Computed values

According to r2SCAN+SOC, Li substituting for Cu (5-fold site) in Sr2Cu3InSn4 in P-4m2 (1 in 12) has a DOS near E$_{F}$ (about ±0.4 eV) of 0.313 states/eV per atom.